Computed values

| compound | space group | case | functional | remark | result |
|---|---|---|---|---|---|
| tetragonal Al6Cu2IrRu3 | P4mm | neutral aluminum vacancy (VAl) (site 5 of 6), calculated in a cell of 48 atoms | r²SCAN | - | density of states within about 0.4 eV of the Fermi level 0.435 states/eV per atom |
| orthorhombic Ru2BC3 | Fmm2 | - | LDA | - | density of states within about 0.4 eV of the Fermi level 0.550 states/eV per atom |
| Sr3ScIn12 | P4/mmm | neutral Sr vacancy (site 2 of 2), 32-atom cell | WC | - | density of states within about 0.4 eV of the Fermi level 0.540 states/eV per atom |
| BaLa2Se3 | P-3m1 | Cl substituting for Se (next to 3 Ba and 3 La), 1 in 12 | AM05 | - | density of states within about 0.4 eV of the Fermi level 0.497 states/eV per atom |
| trigonal Ga3BN2P2 | P3m1 | neutral gallium vacancy (VGa) (site 2 of 3), calculated in a cell of 32 atoms | r²SCAN | - | density of states within about 0.4 eV of the Fermi level 0.138 states/eV per atom |
| tetragonal AlNi2O4 | I4_1/amd | - | v2-sregTM | - | density of states within about 0.4 eV of the Fermi level 0.435 states/eV per atom; spin polarisation near the Fermi level 96.43 %; largest spin moment on one atom 1.294 μB |
| tetragonal Ru2TaHf3 | P4/mmm | substitutional sodium impurity at the hafnium site (NaHf) (13-fold site), site fraction 1/12 | r²SCAN+SOC | - | density of states within about 0.4 eV of the Fermi level 0.585 states/eV per atom |
| tetragonal Mo7Nb | P4/mmm | - | WC | - | density of states within about 0.4 eV of the Fermi level 0.555 states/eV per atom |
| TiNbCSn | P-3m1 | neutral Nb vacancy, 32-atom cell | HSE06 | - | density of states within about 0.4 eV of the Fermi level 0.368 states/eV per atom |
| tetragonal In2ZnBa4 | I4/mmm | substitutional lead impurity at the indium site (PbIn), site fraction 1/8 | HSE06 | - | density of states within about 0.4 eV of the Fermi level 0.770 states/eV per atom |
| SrMg2YAu4 | R-3m | neutral Mg vacancy, 32-atom cell | OFR2 | - | density of states within about 0.4 eV of the Fermi level 0.511 states/eV per atom |
| La7Zr | Fm-3m | Ca substituting for La (next to 12 La), 1 in 28 | LDA | - | density of states within about 0.4 eV of the Fermi level 1.628 states/eV per atom |
| hexagonal GaMnMoC | P6_3mc | substitutional silicon impurity at the carbon site (SiC), site fraction 1/8 | r²SCAN | - | density of states within about 0.4 eV of the Fermi level 0.437 states/eV per atom; spin polarisation near the Fermi level -18.32 %; net spin moment of the cell 16.86 μB; largest spin moment on one atom 2.985 μB |
| Al | Immm | Nb substituting for Al, 1 in 48 | HSE06 | - | density of states within about 0.4 eV of the Fermi level 0.375 states/eV per atom |
| monoclinic Pt2Co3Fe2 | C2/m | - | LDA | - | density of states within about 0.4 eV of the Fermi level 1.258 states/eV per atom; spin polarisation near the Fermi level -29.77 %; largest spin moment on one atom 2.593 μB |
| Fe7Ni2 | P-3m1 | Cu substituting for Ni, 1 in 8 | r²SCAN | - | density of states within about 0.4 eV of the Fermi level 0.686 states/eV per atom; spin polarisation near the Fermi level -60.76 %; net spin moment of the cell 82.3 μB; largest spin moment on one atom 2.917 μB |
| tetragonal cobalt distannide | I4/mcm | substitutional palladium impurity at the cobalt site (PdCo), site fraction 1/8 | r²SCAN | - | density of states within about 0.4 eV of the Fermi level 0.472 states/eV per atom |
| AuCu2In | I-4m2 | neutral In vacancy, 36-atom cell | optPBE-vdW | - | density of states within about 0.4 eV of the Fermi level 0.298 states/eV per atom |
| TiS | P63/mmc | C substituting for S, 1 in 18 | vdW-DF3-opt2 | - | density of states within about 0.4 eV of the Fermi level 0.667 states/eV per atom |
| hexagonal AlCuTi | P-6m2 | - | HSE06 | - | density of states within about 0.4 eV of the Fermi level 0.529 states/eV per atom |
| monoclinic ordered NbSe0.25S2.75 | Pm | - | LDA | - | density of states within about 0.4 eV of the Fermi level 0.252 states/eV per atom |
| tetragonal Mo2YSi2C | P4/mmm | neutral native yttrium interstitial (Y_i), calculated in a cell of 48 atoms | SOGGA | - | density of states within about 0.4 eV of the Fermi level 0.542 states/eV per atom |
| Zn2Al7 | P-31m | - | r²SCAN | doubtful | density of states within about 0.4 eV of the Fermi level 0.316 states/eV per atom |
| Ge2C | P21 | - | GFN1-xTB (tight binding) | - | density of states within about 0.4 eV of the Fermi level 0.044 states/eV per atom |